Simulation summary

GaCuGe2O6 in R3, #146 was studied in SevenNet-l3i5 (machine-learned potential), where its lowest optical phonon at the zone centre (negative if imaginary) equals 86.47 cm⁻¹.